Task: estimate the DFT-PBE result for titanium in Im-3m, No. 229 (remark: doubtful: the cell is unstable against strain in DFT).
Answer: stiffness matrix element C11 92.55 GPa, stiffness matrix element C12 113.7 GPa and stiffness matrix element C44 41.45 GPa

Q: What does PBEsol+D3(BJ) give for GaAlSb2 in P3m1?
A: The calculated Eg is 0.31 eV.

Task: estimate the MACE-MPA-0 (machine-learned potential) result for Ni4Au3Ag2Sn3 in P-3m1, No. 164 (remark: without LO-TO splitting).
Answer: maximum zone-center phonon frequency (no LO-TO splitting) 177 cm^-1

Task: estimate the MACE-MPA-0 (machine-learned potential) result for ScCu3In2O6 in C2/m, No. 12 (-2.25% uniaxial deformation along [100]).
Answer: atomic volume 13.9 Å³ per atom

Task: estimate the DFT-r2SCAN result for GeTi3O8 in R3m, No. 160.
Answer: calculated minimum vertical band gap 3.966 eV

Task: estimate the DFT-PBEsol result for Ga3P2As in Imm2, No. 44.
Answer: hole eff. mass (directional harmonic avg.) 0.184 m0

Task: estimate the rev-vdW-DF2 result for WMo3O12 in Pm, No. 6.
Answer: electron effective mass m* 0.88 m0

Q: What does DFT-r2SCAN give for Zr2CN in P3m1, No. 156?
A: The atomic volume is 12.6 Å³ per atom.

Task: estimate the MACE-MPA-0+D3(BJ) (machine-learned potential) result for Mo2S3Se in P3m1, No. 156 (-1.5% uniaxial deformation along [1-100]).
Answer: lowest Γ-point phonon frequency excluding acoustic modes (imaginary reported as negative) 20.94 cm^-1

Q: What does DFT-PBE give for Cd2SSe in R3m, No. 160?
A: The calculated Eg is 0.69 eV.

Q: What does MACE-MPA-0 (machine-learned potential) give for antiperovskite Ti3AlC?
A: The atomic volume is 14.3 Å³ per atom.

Q: What does DFT-r2SCAN give for TaReS2Se2 in P-6m2, No. 187?
A: The density of states N(E) averaged over approximately EF ± 0.2 eV is 0.698 states/eV per atom.